DFT results

LiPtH [P4/mmm, tetragonal] / phonons alone in r2SCAN, at 300 K / mean free path of conduction electrons at 300 K with the r2SCAN meta-GGA: 31.9 nm
Hf2N2Te [P-3m1, trigonal] / DFT (r2SCAN) / net magnetization: 0.0 μB/atom
Cd2SeCl2 [P3m1] / r2SCAN+rVV10 / electron effective mass: 0.25 m₀
K2GaAlTe4 [I-42m, tetragonal] / G0W0 from r2SCAN (with r2SCAN's spin-orbit coupling added) / computed direct QP gap (G₀W₀+SOC): 2.62 eV / computed energy difference between the lowest direct and fundamental quasiparticle gaps (G₀W₀ including spin–orbit coupling): 0.33 eV
IO2F [P212121] / r2SCAN+D4 / V_zz(I): -65.86 10²¹ V/m² / iodine quadrupole asymmetry parameter: 0.65 / highest ¹²⁷I nuclear quadrupole resonance (NQR) frequency: 307.3 MHz
LiAlBr4 [Cmcm, orthorhombic] / DFT (LDA) / heat of formation: -1.2 eV/atom
LiZn2GaO4 [Pmn2_1, orthorhombic] / hybrid DFT (HSE06) / atomic volume: 11 A^3/atom
BaTeO3 [R3m, rhombohedral] / DFT (PBE) / electron effective mass: 0.44 m₀
RuBi4I2 [I4/m, tetragonal] / hybrid DFT (HSE06) / computed minimum direct band gap: 1.11 eV
YBiI6 [P-31m, trigonal] / DFT (r2SCAN) / ρ: 4.57 g/cm3 / energy above the convex hull of competing phases: 42 meV atom⁻¹ / cohesive energy E_c: 2.79 eV/atom
Ca2MgF6 [P312] / DFT (r2SCAN) / electronic part of the relative permittivity (ε_el): 2.02 / minimum optical vibrational frequency: 56 cm⁻¹ / ω_max(Γ) with LO–TO splitting: 547 cm⁻¹ / Pekar factor 1/ε_∞ − 1/ε_0: 0.376
CdGa2Te4 [I-42m, tetragonal] / r2SCAN+rVV10 / net magnetization: 0.0 μB/atom